First-principles data

compound & symmetry & system & theory & remark & result \\
\hline
NbAg$_3$ & #129 & ε_[001] = -1.5%, uniaxial & M06-SX & - & electronic density of states near the Fermi level (within about 0.2 eV) 0.331 states/eV per atom \\
NaHg$_2$LaP$_2$ & #164 & - & PET-OMAD-S (machine-learned potential) & doubtful: it relaxed to a cell whose proportions differ from the given one's by over 8%; without LO-TO splitting & top zone-centre optical mode 200 cm⁻¹ \\